tetragonal γ-AlLiO2, (001)-plane biaxial strain: +1%, cell clamped out of plane
functional: PET-OMAD-S (machine-learned potential)
E(ε) − E(0): 1.311 meV per atom
mean in-plane stress σ∥ (positive = tensile): 1.962 GPa

cubic WCoSr2S6 in Fm-3m, cubic, under 4 GPa pressure
functional: PBE
maximum atom-resolved spin moment: 0.938 μB

orthorhombic ordered Ge0.5Sn0.5O2 in Cmmm, orthorhombic
functional: LDA
volume per atom: 10 A^3/atom

B2 RuTi in Pm-3m, cubic
functional: r2SCAN
density of electronic states g(E) within roughly 0.2 eV on either side of the Fermi level: 0.233 states/eV per atom
avg. Fermi velocity vF: 6.959 10⁵ m/s

CdZnO2 in P3m1
functional: PBEsol
bulk modulus: 117 GPa

FeB-type CuY in Pnma, orthorhombic
functional: PBE
density of electronic states g(E) within roughly 0.2 eV on either side of the Fermi level: 0.762 states/eV per atom

tetragonal Zr2Nb2N3 in I4/mmm, tetragonal, uniaxially strained by +1.2% along [110]
functional: PET-OMat-S (machine-learned potential)
E(ε) − E(0): 1.569 meV per atom
uniaxial stress (+ tensile, − compressive): 3.080 GPa

orthorhombic Sn8HgAu in C222, orthorhombic
functional: PET-MAD-S 1.6 (machine-learned potential)
bulk modulus: 52 GPa

monoclinic ordered SnS0.5Se1.5 in P2/m, monoclinic, +1.2% isotropic strain within the (001) plane
functional: PBE+D3(BJ)
a-axis length: 6.650 Å
unit-cell edge length b: 3.846 Å
unit-cell edge length c: 11.77 Å
mass density: 5.585 g/cm^3
avg. NN distance rNN: 2.696 Å
minimum distance from Se to its nearest neighbors: 2.726 Å

monoclinic RePtSe4 in P2/m, monoclinic
functional: r2SCAN
density of electronic states g(E) within roughly 0.2 eV on either side of the Fermi level: 0.549 states/eV per atom

monoclinic NbAlAs2Cl2 in P2/m, monoclinic
functional: PBE+D3(BJ)
remark: doubtful
density of electronic states g(E) within roughly 0.2 eV on either side of the Fermi level: 0.480 states/eV per atom

tetragonal NiCo2Si2 in P-4c2, tetragonal
functional: PBE
volume per atom: 12 A^3/atom

LiIn2 in P-3m1
functional: PET-OMAD-S (machine-learned potential)
volume per atom: 22 A^3/atom

trigonal Sn2CuPt in P-3m1, trigonal, +2% isotropic strain within the (0001) plane
functional: LDA
density of electronic states g(E) within roughly 0.2 eV on either side of the Fermi level: 0.383 states/eV per atom
avg. Fermi velocity vF: 8.997 10⁵ m/s
E(ε) − E(0): 8.174 meV per atom
mean in-plane stress σ∥ (positive = tensile): 3.479 GPa

CdHgSe2 in P3m1
functional: PBEsol
computed energy band gap: 0.0 eV

monoclinic Zn2CdMgS4 in Pm, monoclinic, (001)-plane biaxial strain: +3%, cell clamped out of plane
functional: HSE06@PBE
computed Eg^dir: 2.683 eV

monoclinic Sc2GeSiO7 in Cm, monoclinic, -1.6% isotropic strain within the (001) plane
functional: rigid-ion Morse (force field)
volume per atom: 12 A^3/atom

rhombohedral WSiC2 in R3m, rhombohedral
functional: MACE-MPA-0 (machine-learned potential)
bulk modulus: 176 GPa

orthorhombic ordered In0.75Al0.25As in Pmm2, orthorhombic
functional: PBE
computed energy band gap: 0.0 eV

orthorhombic AlGa3P2As2 in Amm2, orthorhombic, uniaxially strained by +1.2% along [010]
functional: PBEsol+D3(BJ)
remark: doubtful: it includes the strain energy of another functional's geometry
E(ε) − E(0): 4.238 meV per atom

4H-SiC, uniaxially strained by -1.6% along [0001]
functional: PBE
E(ε) − E(0): 4.781 meV per atom
uniaxial stress (+ tensile, − compressive): -8.565 GPa

Zn2Hg2SeSTe2 in Pmm2
functional: PBEsol
mass density: 6.822 g/cm^3
avg. NN distance rNN: 2.516 Å
a-axis length: 4.213 Å
unit-cell edge length b: 8.581 Å
unit-cell edge length c: 6.047 Å
average Zn-site bond length (4 nearest neighbors): 2.528 Å

trigonal ordered Mg0.25Zn0.75S in P3m1, trigonal, uniaxially strained by -1.2% along [0001]
functional: PBEsol
average strain perpendicular to the loading direction: 0.332 %

Sc2GaAl in Cmmm, on the lattice of Ti2GaAl
functional: PBE
density of electronic states g(E) within roughly 0.2 eV on either side of the Fermi level: 0.755 states/eV per atom
avg. Fermi velocity vF: 3.317 10⁵ m/s

ZrSeTe, sheet, +1.6% uniaxial strain in its plane, at right angles to a shortest lattice vector
functional: PBEsol
density of electronic states g(E) within roughly 0.2 eV on either side of the Fermi level: 0.254 states/eV per atom
E(ε) − E(0): 0.900 meV per atom
2D uniaxial stress σ (positive in tension): 0.664 N/m

anatase TiO2, -1.5% isotropic strain within the (100) plane
functional: GFN1-xTB (tight binding)
E(ε) − E(0): 1.861 meV per atom
mean in-plane stress σ∥ (positive = tensile): -2.103 GPa

hexagonal TaP in P-6m2, hexagonal
functional: RPBE
ΔHf: -0.9 eV atom⁻¹

rhombohedral Ga2O3 in R-3c, rhombohedral, same cell size and shape as Al2O3
functional: PBE
computed Eg^dir: 4.170 eV
expt.: unstrained Ga2O3 (corundum, R-3c): smallest direct gap = 5.32 eV

cristobalite-type AlPO4 in I-4, tetragonal
functional: r2SCAN
ΔHf: -2.9 eV atom⁻¹
expt.: AlPO4 (hexagonal, P3121): formation enthalpy = -1734 kJ/mol (298.15 K)

Cd2AsI in P-6m2, at 0.5 GPa
functional: MACE-MPA-0 (machine-learned potential)
volume per atom: 28 A^3/atom

hexagonal Sn2Mn3Zr3 in P-6m2, hexagonal
functional: PBE
ΔHf: 0.0 eV atom⁻¹

hcp Tm, -1.5% isotropic strain within the (0001) plane
functional: CHGNet 0.3.0 (machine-learned potential)
E(ε) − E(0): 2.475 meV per atom
mean in-plane stress σ∥ (positive = tensile): -1.016 GPa